Calculated properties

## 6-layer WS₂ with the layer registry AbA/BcB/CaC/BcB/CaC/BcB, registry given bottom first, anions in caps
LDA results
remark: not checked against measurements
valence-band maximum (VBM) vs. vacuum above the slab: -5.220 eV
conduction band edge Ec relative to the vacuum level on the upper side: -4.295 eV

## non-crystalline Ga-Zn oxide of metal composition Ga:Zn = 1:2, Zn atom (neighbours O at 1.92, 1.96 and 2.00 Å; H at 1.65 Å; nearest metal Zn at 2.62 Å; 1.65 Å from the defect) at an O vacancy holding one H (charge +1; as H on metal; the missing O was bonded to 1 Ga and 3 Zn; nearest metals Zn at 1.8 Å, Zn at 1.9 Å, Zn at 2.8 Å, Ga at 3.0 Å and Zn at 3.2 Å)
LAK ΔSCF on r²SCAN geometries results
remark: not checked against measurements; a learned potential made the glass; includes a lasting rearrangement of the glass; without the cell's charged background, about 0.2 eV higher per unit of positive charge
Zn 2p core-level shift (CLS) from the mean Zn binding energy in the pristine film: 0.31 eV

## bare CoSi2(111), ending in a Si-Co-Si trilayer, ordered monolayer of the carboxylic acid C5H10O2 (R-COOH → RCOO* + ½ H2, R = butyl), molecules packed at 5.47 per nm², 2 to a cell
optB88-vdW on rev-vdW-DF2 geometries results
remark: not checked against measurements; includes a rearrangement of the surface
energy change per molecule on reaction of the gas with the uncoated surface (negative if energy is released): -1.11 eV

## bulk AlP (F-43m) in which Mg substitutes for 6.25% of the Al (N_Mg = 1.5×10²¹ cm⁻³), periodic dopants in the neutral charge state, lattice vectors of the r2SCAN-relaxed undoped host, spin-orbit effects omitted
LAK on r²SCAN geometries results
remark: not checked against measurements
number of mobile holes per impurity atom: 1

## oxygen vacancy in amorphous indium–gallium–zinc oxide (In:Ga:Zn atomic ratio 1:1:4), averaged across samples
HISS + transition-state theory with r²SCAN prefactors results
remark: a learned potential made the glass; not checked against measurements
lg(D / cm² s⁻¹) at 100 °C for q = +2: -24.5

## reaction Sc(N(CH3)2)3* → Sc(CH3NCH2)(N(CH3)2)2* + H* on Al/Sc-terminated Al3Sc(111) precovered with 3.4 CH3CH(CH2)CH3 per nm², in-plane cell area 2.03 nm²
harmonic transition-state theory on r²SCAN+rVV10//rev-vdW-DF2 results
remark: the same calculation in rev-vdW-DF2 missed its lab check on clean surfaces' barriers; may be too fast, as any rise to the separated fragments isn't counted
log₁₀ of the forward rate constant kf (s⁻¹) at 200 °C: -2.6
log₁₀ of the forward rate constant kf (s⁻¹) at 300 °C: -0.5
log₁₀ of the forward rate constant kf (s⁻¹) at 400 °C: 1.0
base-10 logarithm of the reaction probability per incident gas molecule at 300 °C, if not blocked by the layer: -10.9

## hexagonal La₂O₃(0001) hydroxylated to 10.0 OH groups/nm², surface O atom (bonded to H and 2 La, and to Al of the adsorbate; donating an H bond to O; 0.1 Å above the adsorbate-free surface's top heavy atom) beside the adsorbed product of the step O-AlMe(OiPr)* + H2O → O-Al(OH)(OiPr)* + CH4 (earlier: AlMe2(OiPr) monomer binds at O-H and loses Me as CH4), coverage = 0.83/nm2
r²SCAN ΔSCF on r²SCAN+rVV10 geometries results
remark: its lab check passed, but had no case like this; one of several forms of this termination; the surface is metastable, as it has a lower form; the product may have lower forms; a little less sure, as it converged slowly
BE(O 1s) relative to E_vac of the surface prior to adsorption (single-line experimental calibration): 535.30 eV

## SiMe4 adsorbed on a free monolayer of WSe2, molecularly adsorbed at 0.66 per nm²
HSE06-D3//r²SCAN+rVV10 results
remark: not checked against measurements
energy of adsorption, negative when adsorption is favorable: -0.58 eV